Simulation summary

Calculations on In4Ga4N7As (space group Pm, no. 6) with PET-OMAD-S (machine-learned potential) yield a shear modulus (VRH average) of 53.67 GPa, a Young's modulus E in the Hill approximation of 141.0 GPa, a Poisson's ratio ν_H in the Hill approximation of 0.314 and a H_V (empirical estimate) of 8.104 GPa. With Stillinger-Weber (force field), we obtain for Cd2Zn4STe5 (space group Cm) a shear modulus (VRH average) of 23.25 GPa, a Young's modulus E in the Hill approximation of 60.96 GPa, a Poisson's ratio ν_H in the Hill approximation of 0.311, a polycrystalline longitudinal elastic wave velocity v_l of 3.892 km/s, a speed of sound (shear waves, polycrystal) of 2.039 km/s and an elastic Debye temperature θ_D of 222.0 K. With EAM (force field), we obtain for Ag4Cu3Pd3 (space group Cmmm, no. 65) a shear modulus (VRH average) of 38.31 GPa, a Young's modulus E in the Hill approximation of 105.1 GPa, a frequency of the highest optical mode at Γ in the computed cell of 206.9 cm^-1, a Poisson's ratio ν_H in the Hill approximation of 0.372, a polycrystalline longitudinal elastic wave velocity v_l of 4.234 km/s and a speed of sound (shear waves, polycrystal) of 1.913 km/s. With EAM (force field), we obtain for Ni6Fe4CoPt (space group P1) a shear modulus (VRH average) of 56.28 GPa, a Young's modulus E in the Hill approximation of 151.7 GPa, a frequency of the highest optical mode at Γ in the computed cell of 309.9 cm^-1, an E_mix (ref. Ni3Fe2Co and Ni3Fe2Pt, both Cm) of 0.875 meV/atom, a Poisson's ratio ν_H in the Hill approximation of 0.348 and a polycrystalline longitudinal elastic wave velocity v_l of 4.857 km/s. Calculations on Sc3Zr3FeBi2 (space group P-62m, no. 189) with PET-OMat-S (machine-learned potential) yield a shear modulus (VRH average) of 39.29 GPa, a Young's modulus E in the Hill approximation of 101.3 GPa, an elastic constant C11 of 131.3 GPa, an elastic constant C12 of 58.47 GPa, an elastic constant C13 of 59.11 GPa and an elastic constant C33 of 108.1 GPa. Calculations on La3Ag2 (space group Fmmm, no. 69) with MACE-MPA-0 (machine-learned potential) yield a shear modulus (VRH average) of 16.76 GPa, a Young's modulus E in the Hill approximation of 43.57 GPa, an elastic constant C11 of 54.74 GPa, an elastic constant C12 of 30.11 GPa, an elastic constant C13 of 27.45 GPa and an elastic constant C33 of 48.48 GPa. Calculations on PdSeO3 (space group P2_1/m, no. 11) with r2SCAN+rVV10 yield a shear modulus (VRH average) of 13.72 GPa, a Young's modulus E in the Hill approximation of 35.91 GPa and a Poisson's ratio ν_H in the Hill approximation of 0.308. Calculations on Si4C3Sn (space group R3m, no. 160) with PET-OMat-S (machine-learned potential) yield a shear modulus (VRH average) of 87.82 GPa, a Young's modulus E in the Hill approximation of 216.2 GPa, an elastic constant C11 of 234.4 GPa, an elastic constant C12 of 58.76 GPa, an elastic constant C13 of 76.33 GPa and an elastic constant C33 of 332.3 GPa. Calculations on K2SrCdBi2 (space group P-4m2, no. 115) with PET-OMAD-S (machine-learned potential) yield a shear modulus (VRH average) of 9.97 GPa, a Young's modulus E in the Hill approximation of 25.19 GPa, an E_mix (ref. KSrBi and KCdBi, both P4/nmm) of -18.67 meV/atom, a Poisson's ratio ν_H in the Hill approximation of 0.264, a polycrystalline longitudinal elastic wave velocity v_l of 2.450 km/s and a speed of sound (shear waves, polycrystal) of 1.388 km/s. Calculations on NbPo2H (space group R3m, no. 160) with PET-MAD-S 1.6+D3(BJ) (machine-learned potential) yield a shear modulus (VRH average) of 18.42 GPa, a Young's modulus E in the Hill approximation of 46.58 GPa, an elastic constant C11 of 86.18 GPa, an elastic constant C12 of 24.76 GPa, an elastic constant C13 of 14.47 GPa and an elastic constant C33 of 40.29 GPa. Calculations on In2ZrTe3 (space group C2/m, no. 12) with PET-OMat-S (machine-learned potential) yield a shear modulus (VRH average) of 16.77 GPa, a Young's modulus E in the Hill approximation of 42.04 GPa, a Poisson's ratio ν_H in the Hill approximation of 0.253, a polycrystalline longitudinal elastic wave velocity v_l of 2.901 km/s, a speed of sound (shear waves, polycrystal) of 1.668 km/s and an elastic Debye temperature θ_D of 173.2 K. With PET-MAD-S 1.6 (machine-learned potential), we obtain for Pd4AuIn (space group C2/m, no. 12) a shear modulus (VRH average) of 42.84 GPa, a Young's modulus E in the Hill approximation of 116.9 GPa, a Poisson's ratio ν_H in the Hill approximation of 0.364, a polycrystalline longitudinal elastic wave velocity v_l of 3.974 km/s, a speed of sound (shear waves, polycrystal) of 1.838 km/s and an elastic Debye temperature θ_D of 244.1 K. Calculations on Ag3PS3 (space group R3c, no. 161) with MACE-MPA-0 (machine-learned potential) (remark: doubtful: it relaxed to a cell whose proportions differ from the given one's by over 8%) yield a shear modulus (VRH average) of 8.02 GPa, a Young's modulus E in the Hill approximation of 22.23 GPa, an elastic constant C11 of 41.19 GPa, an elastic constant C12 of 22.71 GPa, an elastic constant C13 of 27.89 GPa and an elastic constant C33 of 59.64 GPa. With HSE06, we obtain for ordered Sc0.25Al0.75N (space group P-43m, no. 215) a shear modulus (VRH average) of 88.92 GPa, a Young's modulus E in the Hill approximation of 231.1 GPa, an E_mix (ref. AlN and ScN, both F-43m) of 88.43 meV/atom, a Poisson's ratio ν_H in the Hill approximation of 0.299, a polycrystalline longitudinal elastic wave velocity v_l of 9.657 km/s and a speed of sound (shear waves, polycrystal) of 5.170 km/s. With BLYP, we obtain for LaNiBi (space group F-43m, no. 216) a shear modulus (VRH average) of 29.20 GPa, a Young's modulus E in the Hill approximation of 75.34 GPa, an elastic constant C11 of 126.9 GPa, an elastic constant C12 of 26.23 GPa, an elastic constant C44 of 19.95 GPa and a Poisson's ratio ν_H in the Hill approximation of 0.290. Calculations on HfZrMoGe2 (space group Cmmm) with PET-OMat-S (machine-learned potential) yield a shear modulus (VRH average) of 93.15 GPa, a Young's modulus E in the Hill approximation of 231.7 GPa, a frequency of the highest optical mode at Γ in the computed cell of 285.2 cm^-1, an E_mix (ref. Hf2MoGe2 and Zr2MoGe2, both P4/mbm) of 1.579 meV/atom, a Poisson's ratio ν_H in the Hill approximation of 0.244 and a polycrystalline longitudinal elastic wave velocity v_l of 5.371 km/s. Calculations on La4SiP2Se (space group P-1) with PET-MAD-S 1.6 (machine-learned potential) yield a shear modulus (VRH average) of 36.97 GPa, a Young's modulus E in the Hill approximation of 93.09 GPa, a frequency of the highest optical mode at Γ in the computed cell of 254.8 cm^-1, a Poisson's ratio ν_H in the Hill approximation of 0.259, a polycrystalline longitudinal elastic wave velocity v_l of 4.640 km/s and a speed of sound (shear waves, polycrystal) of 2.647 km/s. Calculations on Ba2MgF6 (space group P-3m1, no. 164) with SevenNet-0 (machine-learned potential) yield a shear modulus (VRH average) of 31.25 GPa, a Young's modulus E in the Hill approximation of 81.52 GPa, an elastic constant C11 of 112.1 GPa, an elastic constant C12 of 42.40 GPa, an elastic constant C13 of 52.48 GPa and an elastic constant C33 of 105.8 GPa. With PET-OMat-S (machine-learned potential), we obtain for Mo4Mn5CrFe2 (space group C2/m, no. 12) a shear modulus (VRH average) of 91.60 GPa, a Young's modulus E in the Hill approximation of 242.8 GPa, a frequency of the highest optical mode at Γ in the computed cell of 343.2 cm^-1, a Poisson's ratio ν_H in the Hill approximation of 0.325, a polycrystalline longitudinal elastic wave velocity v_l of 6.202 km/s and a speed of sound (shear waves, polycrystal) of 3.156 km/s. Calculations on ZrSiGe (space group Pm, no. 6) with SevenNet-l3i5 (machine-learned potential) yield a shear modulus (VRH average) of 59.03 GPa, a Young's modulus E in the Hill approximation of 151.4 GPa, an E_mix (ref. ZrSi2 and ZrGe2, both Cmcm) of 26.00 meV/atom, a Poisson's ratio ν_H in the Hill approximation of 0.282, a polycrystalline longitudinal elastic wave velocity v_l of 5.692 km/s and a speed of sound (shear waves, polycrystal) of 3.136 km/s. With MACE-MPA-0 (machine-learned potential), we obtain for HfTiRh6In4 (space group Amm2, no. 38) a shear modulus (VRH average) of 30.39 GPa, a Young's modulus E in the Hill approximation of 84.44 GPa, a frequency of the highest optical mode at Γ in the computed cell of 190.9 cm^-1, an E_mix (ref. TiRh3In2 and HfRh3In2, both Cmmm) of 4.018 meV/atom, a Poisson's ratio ν_H in the Hill approximation of 0.389 and a polycrystalline longitudinal elastic wave velocity v_l of 3.947 km/s. With HSE06, we obtain for MgHgZn2SeS3 (space group Cm, no. 8) a shear modulus (VRH average) of 23.68 GPa, a Young's modulus E in the Hill approximation of 63.06 GPa, an E_mix (ref. MgHgZn2Se4 and MgHgZn2S4, both Cm) of -6.936 meV/atom, a Poisson's ratio ν_H in the Hill approximation of 0.332, a polycrystalline longitudinal elastic wave velocity v_l of 4.420 km/s and a speed of sound (shear waves, polycrystal) of 2.217 km/s. With PET-OMat-S (machine-learned potential), we obtain for BaPb4Te4S (space group Immm, no. 71) a shear modulus (VRH average) of 15.31 GPa, a Young's modulus E in the Hill approximation of 40.38 GPa, a frequency of the highest optical mode at Γ in the computed cell of 147.5 cm^-1, an E_mix (ref. BaPb4Te5 and BaPb4S5, both Immm) of 9.091 meV/atom, a Poisson's ratio ν_H in the Hill approximation of 0.319 and a polycrystalline longitudinal elastic wave velocity v_l of 2.846 km/s. With MACE-MPA-0 (machine-learned potential), we obtain for SrRh2O6 (space group P-31m) a shear modulus (VRH average) of 31.20 GPa, a Young's modulus E in the Hill approximation of 83.00 GPa, an elastic constant C11 of 166.9 GPa, an elastic constant C12 of 79.30 GPa, an elastic constant C13 of 50.02 GPa and an elastic constant C33 of 90.05 GPa. Calculations on In2HfSe3 (space group P2_1/m, no. 11) with rVV10 yield a shear modulus (VRH average) of 14.33 GPa, a Young's modulus E in the Hill approximation of 37.06 GPa and a Poisson's ratio ν_H in the Hill approximation of 0.293. With MACE-MPA-0 (machine-learned potential), we obtain for BaIrNiZn (space group R3m, no. 160) a shear modulus (VRH average) of 23.00 GPa, a Young's modulus E in the Hill approximation of 62.20 GPa, an elastic constant C11 of 169.2 GPa, an elastic constant C12 of 77.71 GPa, an elastic constant C13 of 23.43 GPa and an elastic constant C33 of 93.12 GPa. Calculations on Sn14SiC (space group I-42m, no. 121) with PET-OMat-S (machine-learned potential) yield a shear modulus (VRH average) of 22.24 GPa, a Young's modulus E in the Hill approximation of 56.32 GPa, a frequency of the highest optical mode at Γ in the computed cell of 410.1 cm^-1, an E_mix (ref. Sn7Si and Sn7C, both P-4m2) of -15.77 meV/atom, a Poisson's ratio ν_H in the Hill approximation of 0.266 and a H_V (empirical estimate) of 3.359 GPa. Calculations on ordered Bi2S2.5Se0.5 (space group C2/m, no. 12) with PBEsol yield a shear modulus (VRH average) of 16.46 GPa, a Young's modulus E in the Hill approximation of 40.95 GPa, a Poisson's ratio ν_H in the Hill approximation of 0.244, a polycrystalline longitudinal elastic wave velocity v_l of 2.766 km/s and a speed of sound (shear waves, polycrystal) of 1.610 km/s. With r²SCAN, we obtain for CaS2 (space group Immm, no. 71) a shear modulus (VRH average) of 15.18 GPa, a Young's modulus E in the Hill approximation of 41.32 GPa, a Poisson's ratio ν_H in the Hill approximation of 0.361, a polycrystalline longitudinal elastic wave velocity v_l of 5.325 km/s, a speed of sound (shear waves, polycrystal) of 2.487 km/s and an elastic Debye temperature θ_D of 291.1 K. Calculations on La3Cu (space group Pnma, no. 62) with PET-OMat-S (machine-learned potential) yield a shear modulus (VRH average) of 10.53 GPa, a Young's modulus E in the Hill approximation of 28.19 GPa and a Poisson's ratio ν_H in the Hill approximation of 0.338. With MACE-MPA-0 (machine-learned potential), we obtain for CoNi3Cu10 (space group C2, no. 5) a shear modulus (VRH average) of 56.41 GPa, a Young's modulus E in the Hill approximation of 149.7 GPa, a frequency of the highest optical mode at Γ in the computed cell of 249.2 cm^-1, an E_mix (ref. Co2Cu5 and Ni2Cu5, both Immm) of 5.281 meV/atom, a Poisson's ratio ν_H in the Hill approximation of 0.327 and a polycrystalline longitudinal elastic wave velocity v_l of 4.982 km/s. Calculations on Cs4Cu3AgO4 (space group Fmm2) with HSE06 yield a shear modulus (VRH average) of 8.71 GPa, a Young's modulus E in the Hill approximation of 23.33 GPa, an E_mix (ref. CsAgO and CsCuO, both I4/mmm) of -0.165 meV/atom, a Poisson's ratio ν_H in the Hill approximation of 0.340, a polycrystalline longitudinal elastic wave velocity v_l of 2.730 km/s and a speed of sound (shear waves, polycrystal) of 1.345 km/s.